First-principles data

| crystal | system | theory | remark | result |
|---|---|---|---|---|
| interstitial H near the interface of GeO2 on Ge(111) | 2.2 Å into the amorphous GeO2 from interface 1, bonded to 1 O at charge +1, bonded to 1 O at charge -1 | r2SCAN meta-GGA | one site in one model; one charge is only metastable; the H stays a proton, with its electrons on the stack's own atoms; the same calculation in HSE06 missed its lab check | thermodynamic transition level ε(+1/0) relative to the Ge valence band maximum 0.52 eV |
| an O vacancy near the interface of HfO2 on Ge(001) | 0.2 Å into the amorphous HfO2 from interface 2, the lower (001) face of Ge against HfO2, at a site bonded to 2 Ge + 1 Hf | HSE06 hybrid DFT | one site in one model; one charge is only metastable; includes a wider rearrangement of the stack; a lower structure may be missing; this method missed its lab check | thermodynamic transition level ε(+2/0) relative to the Ge valence band maximum -0.29 eV; (+2/0) charge transition level below the CBM of Ge 0.96 eV; (+2/0) charge transition level above the VBM of amorphous HfO₂ 1.50 eV; trap depth below the conduction band of amorphous HfO₂, +2/0 transition 4.06 eV |
| interstitial H atom near the interface of an Al₂O₃ layer on Ge(001) | 1.8 Å into the amorphous Al2O3 from interface 1, the upper (001) face of Ge against Al2O3, bonded to 1 O at charge +1, bonded to 1 O at charge -1 | r2SCAN meta-GGA | one site in one model; one charge is only metastable; the H stays a proton, with its electrons on the stack's own atoms; the same calculation in HSE06 missed its lab check | thermodynamic transition level ε(+1/-1) relative to the Ge valence band maximum 0.34 eV |
| near-interface V_Si under pseudomorphic Ge on the (001) face of Si | depth 4.8 Å in Si (interface 1), site coordinated by 4 Si | r2SCAN meta-GGA | one site in one model; one charge is only metastable; the same calculation in HSE06 missed its lab check | thermodynamic transition level ε(0/-1) relative to the Ge valence band maximum -0.35 eV; thermodynamic transition level ε(-1/-2) relative to the Ge valence band maximum -0.27 eV |